surface reaction (CH₃)₃CNH₂_ads → CH₃C(CH₂)(CH₃)NH₂_ads + H_ads on Ru(0001) with 5.9 × 10¹⁴ cm⁻² of preadsorbed CH₃, lateral cell area: 1.02 nm² by harmonic transition-state theory on r2SCAN+rVV10//rev-vdW-DF2 (remark: the same calculation in rev-vdW-DF2 missed its lab check on clean surfaces' barriers; any barrier to entering the layer is left out; may be too fast, as any rise to the separated fragments isn't counted) => log₁₀ of the reaction probability per gas-surface collision at 300 °C, without blocking by the layer -3.8